Computed values

Within DFT (r2SCAN), Ba2HoRuO6 (space group Fm-3m) (remark: 4f levels left out) is found to have a calculated bandgap of 0.93 eV.